Formula  Space group  Functional  Remark  Result
tetragonal VZn2AcN4  I-42m  PBEsol  -  orientationally averaged effective hole mass (harmonic average) 0.667 m0; Hill-averaged shear modulus GH 51.53 GPa; isotropic Young's modulus in the Voigt–Reuss–Hill (VRH) scheme 138.2 GPa; elastic tensor component C11 249.3 GPa; elastic tensor component C12 136.3 GPa
orthorhombic ordered Mg0.75Hg0.25S0.75Te0.25  Pmm2  PBEsol+D3(BJ)  -  orientationally averaged effective hole mass (harmonic average) 0.484 m0
B2NP  P-4m2  GFN1-xTB (tight binding)  -  orientationally averaged effective hole mass (harmonic average) 0.402 m0; Hill-averaged shear modulus GH 190.8 GPa; isotropic Young's modulus in the Voigt–Reuss–Hill (VRH) scheme 450.6 GPa; elastic tensor component C11 512.4 GPa; elastic tensor component C12 48.36 GPa
trigonal RhNaS2  P-3m1  r²SCAN  -  orientationally averaged effective hole mass (harmonic average) 1.339 m0
monoclinic AlScCs2Te4  C2  r²SCAN  -  orientationally averaged effective hole mass (harmonic average) 1.049 m0; frequency of the highest optical mode at Γ in the computed cell 338.9 1/cm; E_mix (ref. CsAlTe2 and CsScTe2, both C2/c) -18.47 meV per atom
triclinic ordered HgAs1.25P0.75  P1  r²SCAN  doubtful  orientationally averaged effective hole mass (harmonic average) 0.494 m0
rhombohedral strontium dithionate  R3  r2SCAN+D3(BJ)-ATM  -  orientationally averaged effective hole mass (harmonic average) 2.152 m0
trigonal Sr2CN2F2  P-3m1  HISS  doubtful  orientationally averaged effective hole mass (harmonic average) 6.032 m0